Simulation summary

When cubic Ba4 Pt1 (space group Pm-3m) is calculated with WC, the average DOS within approximately ±0.2 eV of the Fermi level is 0.787 states/eV per atom. We ran HSE06 on Mg3Lu4Al (space group P4/mmm) (-1.2% biaxial strain in the (001) plane) and found that its average DOS within approximately ±0.2 eV of the Fermi level is 0.563 states/eV per atom, its E(ε) − E(0) is 1.868 meV atom⁻¹ and its average of the two in-plane principal stresses (tension taken as positive) is -0.689 GPa. When monoclinic Co3 Ni4 Pd1 (space group C2/m) (at 10 GPa) is calculated with BEEF-vdW, the average DOS within approximately ±0.2 eV of the Fermi level is 1.046 states/eV per atom, the spin polarization near EF is -72.32 % and the maximum site-projected spin moment is 1.703 μB. We ran GGA-PBEsol on orthorhombic Al1 B1 In2 Sb4 (space group Amm2) and found that its average DOS within approximately ±0.2 eV of the Fermi level is 0.067 states/eV per atom. When tetragonal Bi1 Ge1 Te2 Zr2 (space group P-4m2) is calculated with rev-vdW-DF2, the average DOS within approximately ±0.2 eV of the Fermi level is 0.384 states/eV per atom. We ran HSE06 on tetragonal Ge1 Mo3 Si5 (space group I4mm) and found that its average DOS within approximately ±0.2 eV of the Fermi level is 0.046 states/eV per atom. We ran BLYP on trigonal Cu2 Ru1 (space group P-3m1) (keeping the NiCu2 lattice) and found that its average DOS within approximately ±0.2 eV of the Fermi level is 0.806 states/eV per atom and its ⟨vF⟩ is 4.551 10⁵ m/s. We ran WC on Ba2Mg5Si3 (space group P4mm) and found that its average DOS within approximately ±0.2 eV of the Fermi level is 0.339 states/eV per atom.